First-principles data

Within DFT-PBEsol, the band of the C-H stretch of CH bonded to two C and O (one mode per cell) at the reacting site after the step O-HfCl3* + iPrOH → O-HfCl2(OiPr)* + HCl (earlier: HfCl4 binds at O-H and loses Cl as HCl) on low-cristobalite SiO2(101) (single-silanol coverage: 4.9 nm⁻²) (cell area 1.6 nm²) (remark: not checked against measurements; another conformer than in r2SCAN+rVV10; the product may have lower forms; rough, from few k-points) is found to have a sum of the two in-plane components of the infrared intensity per cell of 6.3 km/mol.